Simulation summary

When Ru3Pt2Ni (P3m1, #156) is calculated with PBEsol, the minimum optical phonon frequency ω_min at the Γ point (imaginary modes negative) is 60.52 cm-1.